Calculated properties

Within PBEsol, the band of the Si-O stretch of O bonded to Hf and Si (one mode per cell) at the reacting site after the step O-H* + Hf(OMe)4 → O-Hf(OMe)3* + MeOH on hydroxylated α-cristobalite SiO₂(101) (single silanols, 4.9 OH/nm²) (slab model with a cell area of 1.6 nm²) (remark: not checked against measurements; the product may have lower forms) is found to have an infrared intensity per cell for polarization perpendicular to the surface of 520 km/mol.
The band of the bend of NH bonded to Hf and Si (the higher in wavenumber of 2 such; one mode per cell) at the reacting site after the step N-H* + HfCl4 → N-HfCl3* + HCl on NH₂/H-terminated Si(100)-(2×1) (one of each per dimer, all NH₂ on the same side of the dimer row) (slab model with a cell area of 1.2 nm²) was studied in r²SCAN+rVV10 (remark: not checked against measurements; this method's intensities are noisy on Si and Ge, and weak ones by twofold or more; the product may have lower forms), where its infrared intensity per cell for polarization perpendicular to the surface equals 38 km/mol.
Within r²SCAN+rVV10, the band of the rock of NH2 bonded to Si (9 modes per cell) on β-Si3N4(0001) with 6.0 NH2 and 6.0 NH per nm² (1.5 nm² cell) (remark: not checked against measurements) is found to have an infrared intensity per cell for polarization perpendicular to the surface of 0.1 km/mol.
The band of the O-H stretch of OH bonded to Mo (one mode per cell) at the reacting site after the step O-MoF5* + H2O → O-MoF4(OH)* + HF (earlier: MoF6 binds at O-H and loses F as HF) on hydroxylated α-Al₂O₃(0001) surface with 15.3 bridging OH groups per nm² (slab model with a cell area of 1.4 nm²) was studied in rev-vdW-DF2 (remark: not checked against measurements; the product may have lower forms), where its infrared intensity per cell for polarization perpendicular to the surface equals 30 km/mol.